Simulation summary

A surface Mg atom (bonded to 5 O, and to O of the adsorbate; level with the adsorbate-free surface's top heavy atom; one of 2 alike) beside intact adsorbed H2O2 on pristine MgO(100) (surface coverage 0.71 nm⁻²) was studied in r2SCAN ΔSCF on r2SCAN+rVV10 geometries, where its Mg 2p3/2 CLS relative to the substrate component equals 0.84 eV, its Mg 2p3/2 XPS shift due to initial-state effects, measured from the substrate's own peak equals 0.60 eV and its screening component of the substrate-referenced magnesium 2p3/2 binding-energy shift equals 0.24 eV.